DFT results

compound; theory; shortest adatom–Te bond length at the saddle point of the hop with the lowest activation energy [angstrom]; saddle-point height over the outermost atom of the clean surface, lowest-energy hopping path [angstrom]; q_Bader at the saddle point of the easiest hop [e]; magnitude of the adatom's Hirshfeld magnetic moment (spin only) at the easiest hop's transition state [Bohr magnetons]
single Mn adatom on one-layer MoTe2; r2SCAN+rVV10; 2.85; 2.22; 0.49; 5.32